Calculated properties

crystal; space group; case; functional; remark; result; measured
Co3Ni3Sn4S4; Cm; -; SevenNet-l3i5 (machine-learned potential); -; formation energy -0.39 eV/atom; -
WMoS2Se2; Pm; As atom occupying a Se lattice site (site 1 of 4), 1 of 8 replaced; MACE-MPA-0+D3(BJ) (machine-learned potential); -; energy of substitution 1.11 eV; -
NbWS3Te; P3m1; Sb substituting for Te, under +0.8% of biaxial strain in the (0001) plane (on the ordered crystal's own axes), 1 in 4; rev-vdW-DF2; doubtful; N(E) within ~0.4 eV of EF 0.549 states/eV per atom; -
Hf2ZrTiN4Br4; Fmm2; -; r2SCAN+D3(BJ); -; "unit-cell parameter a 7.039 Å; lattice parameter b 8.099 Å; lattice constant c 17.18 Å; theoretical density 5.912 g/cc; average distance from each atom to its closest neighbor 2.267 Å; mean interlayer distance 8.590 Å"; -
Nb2GeSe; Imm2; -; PET-MAD-S 1.6 (machine-learned potential); -; V/N 17.7 Å³/atom; -
(001)-oriented HfTiO4 surface; P-42_1m; film 18.5 angstroms in thickness; PBE; -; theoretical minimum direct band gap 2.353 eV; -
Ta2Ti2PN3; I4/mmm; -; r2SCAN+rVV10; -; N(E) within ~0.4 eV of EF 0.495 states/eV per atom; -
(001)-oriented CdBiS2Cl surface; Pnma; film 18.8 angstroms in thickness; PBEsol; -; electron affinity χ 4.10 eV; -
(001)-oriented GeSiO4 surface; P2_1; film 14.1 angstroms in thickness; HSE06@PBE; -; electron affinity χ 4.68 eV; -
(100)-oriented PdPtSi2 surface; Pmn2_1; film 7.2 angstroms in thickness; PBE; -; N(E) within ~0.2 eV of EF 0.406 states/eV per atom; -
hcp Mg; P6_3/mmc; -; PBEsol; -; bulk modulus 37 GPa; bulk modulus 35.6 GPa (polycrystal)
Ag2PtH4; I4/mmm; -; PBEsol; -; N(E) within ~0.4 eV of EF 0.052 states/eV per atom; -
Al; Fm-3m; (001) surface, 22.1 Å film; LDA; -; N(E) within ~0.2 eV of EF 0.387 states/eV per atom; -
Li2MgSnGe2; R3m; -; PBE; -; "unit-cell parameter a 4.504 Å; lattice constant c 22.08 Å; theoretical density 3.879 g/cc; average distance from each atom to its closest neighbor 2.683 Å; smallest interatomic separation 2.607 Å"; -
2H-WSe2; -; (0001) biaxial strain, ε∥ = -0.5%; HSE06; -; "theoretical largest gap near EF 1.328 eV; theoretical gap between the highest occupied and lowest unoccupied levels 1.328 eV"; WSe2 (P63/mmc): band gap 1.2 eV (n-type)
Hf3Zr2N5; C2/m; -; r2SCAN; -; N(E) within ~0.4 eV of EF 0.313 states/eV per atom; -
RuNiSi2; P2_1; Ir atom occupying a Ru lattice site, doped with 12.5% iridium; r2SCAN+rVV10; -; theoretical gap between the highest occupied and lowest unoccupied levels 0.000 eV; -
In3P2As; P-3m1; neutral In vacancy (next to 3 As and 3 P), 24-atom cell, μi = μi(pure element); LAK; doubtful: it includes the strain energy of another functional's geometry; formation energy E_f 2.06 eV; -
Ga2Al3P5; Imm2; neutral Ga-on-Al antisite (site 2 of 2), 30-atom cell, from the pure elements; PBEsol; -; formation energy E_f 0.34 eV; -
(0001)-oriented ilmenite ZnSnO3 surface; -; film 9.4 angstroms in thickness; PBEsol+D3(BJ); -; E_vac − E_VBM 6.85 eV; -
3C-SiC; F-43m; (110) surface, 7.8 Å film, hydrogen-capped; HSE06@PBE; -; theoretical minimum direct band gap 3.147 eV; bulk SiC (3C, F-43m): smallest direct gap 5.8 eV (X5v-X1c critical point transition, assigned with band calculation, reflectivity)
Cd4Zn4STe7; P1; neutral Cd vacancy (site 3 of 4), cell size N_atoms = 32; PBE; -; "average nearest-neighbor outward relaxation at the defect site -0.200 Å; largest displacement of a host atom 0.707 Å"; -
HfZr; R-3m; -; PBEsol; -; V/N 21.9 Å³/atom; -
Sb4SSeTe4; C2/m; sheet, 1 layer; r2SCAN+D3(BJ); -; theoretical energy band gap 0.92 eV; -